Crystal, Case, Method, Remark, Result
neutral Sb atom interacting with a neutral Xe atom in vacuum, "lowest-energy state found, zero impact parameter, as a function of c.m. collision energy", scalar-relativistic LDA, not checked against measurements, distance of closest approach (at 1 eV) 2.606 Å; distance of closest approach (at 3 eV) 2.265 Å; distance of closest approach (at 10 eV) 1.943 Å; distance of closest approach (at 30 eV) 1.639 Å; distance of closest approach (at 100 eV) 1.298 Å; distance of closest approach (at 300 eV) 1.016 Å
reaction [Al(H2O)6]³⁺ + C5H7O2⁻ ⇌ [Al(C5H7O2)(H2O)4]²⁺ + 2 H2O in aqueous solution, "ligand, in any protonation state: acetylacetonate", r²SCAN-D4/SMD//B3LYP-D4 with 12 explicit outer waters, the same calculation in ωB97M-V/SMD missed its lab check; the method's mean absolute error on like measurements is 1.9 log units, log10 of the binding constant at 25 °C 14.0
dissociative ionization of gas-phase PHF2 by electron impact to give PF2⁺ + H + 2e⁻, -, ωB97M-V//ωB97X-D3(BJ), not checked against measurements, thermochemical threshold energy at 0 K 11.88 eV
gaseous Nb(SH)5⁺, "doublet, rearranged, cation of: pentakis(sulfanyl)niobium", ωB97X-D3(BJ), -, zero-point energy 1.343 eV
reaction NH* + O* → OH* + N* on Si-terminated CoSi2(111) precovered with 5.4 SiCl per nm², periodic surface cell of 1.12 square nanometres, r²SCAN+rVV10//rev-vdW-DF2, "the same calculation in rev-vdW-DF2 missed its lab check on clean surfaces' barriers; the products may have a lower form, or attract; only an estimate, as no saddle converged; the top lies below the separated reactants or products", reverse activation barrier from the separately adsorbed products -0.27 eV
gaseous NbI2, name: niobium diiodide, PBE0-D3(BJ)//ωB97X-D3(BJ), not checked against measurements, vertical ionization energy 7.99 eV; adiabatic ionization energy 7.62 eV; adiabatic electron affinity 2.02 eV
amorphous indium gallium zinc oxide with an atomic ratio of In:Ga:Zn = 4:2:3, "O atom (neighbours Zn at 1.95 Å (which has 4 O), Zn at 1.97 Å (5 O), In at 2.29 Å (6 O), In at 2.52 Å (5 O)), pristine, quenched model 4, 1 eV broadening, energies calibrated against the measured ZnO peak", r²SCAN with half a core hole, such values missed their lab check; a learned potential made the glass, onset of the O K-edge absorption (where the cross-section reaches 0.25 Mb) 531.11 eV; centroid of the O K-edge absorption (over 528 to 548 eV) 538.26 eV; peak energy of the O K-edge absorption (1st of 2 peaks) 533.5 eV; peak energy of the O K-edge absorption (2nd of 2 peaks) 536.5 eV
"free-standing TiO2(100) (α-PbO2-type parent phase, Pbcn, No. 60, thickness of 5 cation layers)", "clean slab, indexed to a 4.5 × 5.5 × 4.9 Å bulk cell", r²SCAN+rVV10, not checked against measurements, "effective coordination number in cation layer 1 (counted from the surface, mean of both faces) 4.5; effective coordination number in cation layer 2 (counted from the surface, mean of both faces) 5.8; effective coordination number in cation layer 3 (counted from the surface, mean of both faces) 5.7"
bare Mo(110), "reaction [C6H5N]H* + Mo(NMe2)4 → [C6H5N]Mo(NMe2)3* + HNMe2 (Mo(NMe2)4 = tetrakis(dimethylamido)molybdenum) at a full inhibitor layer of aniline (bound by aniline → C6H6N* + ½ H2; 2.6 per nm²), 1.54 nm² cell", optB88-vdW//r²SCAN+rVV10, not checked against measurements, transition-state energy (relative to the separated reactants) 0.82 eV; activation barrier (from the adsorbed state) 1.72 eV; reaction energy (from the separated reactants to the adsorbed products) -0.38 eV; reaction energy (from the separated reactants to the separated products) -0.11 eV
RuAl(110)-supported Cu_6 cluster (bare support), before reaction with the surface, DFT (PBEsol), the same calculation in r2SCAN+rVV10 missed its lab check, energy of the heaped or upright form less the flat-lying form 0.73 eV
"Si(100)-(2×1), with one H on each dimer atom", "reaction Si-H* + HfBr4 → Si-HfBr3* + HBr (ligand exchange on a hydrogen-ended surface), 1.18 nm² cell", transition-state theory on ωB97M-V//r²SCAN+rVV10, not checked against measurements; the products lie above the transition state, "log10 of the rate constant of crossing the barrier in s⁻¹ (from the adsorbed state, 300 °C) -2.2; log10 of the rate constant of crossing the barrier in s⁻¹ (from the adsorbed state, 400 °C) 0.2"
a shorted capacitor of polar (Pca21) Hf0.5Zr0.5O2 (001) on Ti-ended TiN(111) and under W(110), "8 cation planes thick, ordered alloy, rock-salt TiN and bcc W strained to fit the film, abrupt single-domain model, polarization counted from cubic fluorite, polarized away from the top interface", HSE06 band edges on the r²SCAN+rVV10 line-up, this method missed its lab check; the film became distorted at an interface, electron barrier (interface that the polarization points away from) 1.76 eV; electron barrier (interface that the polarization points toward) 0.91 eV; hole barrier (interface that the polarization points away from) 3.96 eV; hole barrier (interface that the polarization points toward) 4.81 eV